PBEsol predicts that La4RuZn in #65 (remark: without LO-TO splitting) has a highest phonon wavenumber at q = 0 (without LO–TO splitting) of 145 cm-1.
PBEsol predicts that VWGe2Si2 in #12 has a frequency of the lowest Γ-point optical mode (negative values denote imaginary frequencies) of 164.6 cm-1, a dimensionless electron–phonon coupling λel-ph of 0.193 and a mean free path of electrons at 300 K of 11.04 nm.
BEEF-vdW predicts that ReB2 in #166 (+1.6% equibiaxial strain in (10-10), other strain components zero) has an electronic DOS in a window of about ±0.2 eV centered on the Fermi energy of 0.319 states/eV per atom, an energy relative to the unstrained structure of 10.99 meV per atom and an average in-plane stress (σxx + σyy)/2 (tensile > 0) of 11.91 GPa.
r2SCAN gives MgScPt in #63 a longest Pt bond length in the first coordination shell of 2.928 Å.
WC gives FeAl in Imma (+1% biaxial strain in the (001) plane) a net spin moment of 0.9 Bohr magnetons per atom.
r2SCAN gives VMo3 in Fm-3m (remark: without LO-TO splitting) a highest phonon wavenumber at q = 0 (without LO–TO splitting) of 282 cm-1.
LAK gives Ge2O3 in #14 an orientationally averaged effective hole mass (harmonic average) of 1.740 m₀.
r2SCAN predicts that NaSr2InI2Br4 in #1 has an average nearest-neighbor distance around I (CN = 4) of 3.304 Å.
PET-OMat-S+D3(BJ) (machine-learned potential) gives In3Al2P2As3 in #160 (+0.5% (0001) biaxial strain) an energy relative to the unstrained structure of 0.497 meV per atom and an average in-plane stress (σxx + σyy)/2 (tensile > 0) of 0.647 GPa.
r2SCAN predicts that Fe3PbSi2 in #187 has an average volume per atom of 16 Å³ per atom.
HSE06 predicts that Hf2NbV5S12 in P1 has a theoretical E_gap of 1.3 eV.
HSE06 gives Zr2NiAg in #225 a theoretical E_gap of 0.0 eV.